With r²SCAN, we obtain for SnRu4Sc3 (R-3m, #166) a permittivity at 633 nm (ε1) of 7.7 and a permittivity at 633 nm (ε2) of 12.
With r²SCAN, we obtain for PdSrSbO6 (P312, #149) a permittivity at 633 nm (ε1) of 4.5 and a permittivity at 633 nm (ε2) of 0.40.
Calculations on Hf2YB6 (P6/mmm, #191) with r²SCAN yield a permittivity at 633 nm (ε1) of 9.2 and a permittivity at 633 nm (ε2) of 14.
With r²SCAN, we obtain for Cu3MgLa3 (Cmcm, #63) a permittivity at 633 nm (ε1) of -12 and a permittivity at 633 nm (ε2) of 17.